DFT results

Q: What does HSE06-D3(BJ)//r²SCAN+rVV10 with a ωB97M-V cluster correction give for the etch step (*Ge)SiH3 + HF(g) + H2O(g) → *GeH + H2O(g) + SiH3F(g) (HF breaking the last Si-Ge back bond, with H2O as the proton's relay) on H/Ge(111) at a coverage of one H on every top-layer Ge atom (1.25 nm² cell) (remark: r2SCAN+rVV10 missed its lab check on barriers)?
A: The activation barrier (from the adsorbed state) is 1.10 eV, the transition-state energy (relative to the separated reactants) is 0.45 eV and the reverse barrier (from the adsorbed products) is 1.73 eV.

Task: estimate the rev-vdW-DF2//r²SCAN+rVV10 result for the reaction O-BF2* + H2O → O-BF(OH)* + HF (co-reactant's ligand exchange; following O-H* + BF3 → O-BF2* + HF; the grafted B is bonded to one O of the surface) on α-cristobalite SiO2(101) with 4.9 single silanols per nm² (1.63 nm² cell) (remark: r2SCAN+rVV10 missed its lab check on barriers).
Answer: activation barrier (from the adsorbed state) 0.72 eV, transition-state energy (relative to the separated reactants) -0.14 eV, reverse barrier (from the adsorbed products) 0.28 eV and overall barrier (largest rise from any state to a later one, desorption included) 0.91 eV

Task: estimate the HSE06-D3(BJ)//r²SCAN+rVV10 result for the reaction Si(SiH3)4(g) + H* → Si(SiH3)3* + SiH4(g) (exchange with a surface group; the two bonds swap partners) at a surface Si atom on H-covered Si(111) (1.15 nm² cell) (remark: not checked against measurements).
Answer: activation barrier (from the adsorbed state) 2.52 eV, transition-state energy (relative to the separated reactants) 1.98 eV, reverse barrier (from the adsorbed products) 2.84 eV and overall barrier (largest rise from any state to a later one, desorption included) 2.52 eV

Task: estimate the r²SCAN+rVV10 result for the reaction Hf-O + H2S → Hf-SH + H-O of one molecule with one Hf-O bond in a-HfSiO₄ (at one 2.02 Å bond picked as typical, with the attacked Hf bonded to 6 O, and the leaving O to 3 Hf at angles of 113° and 147° to the bond) (remark: barely checked against measurements; a learned potential made the glass; other bonds change too; probably about 0.2 eV too low, to judge by coupled cluster on molecules; the search is unsure in glasses with a metal; includes the molecule's move from another atom, where it may react more easily; the attacked bond doesn't fully break).
Answer: activation barrier (from the molecule's lowest state beside the bond) 0.90 eV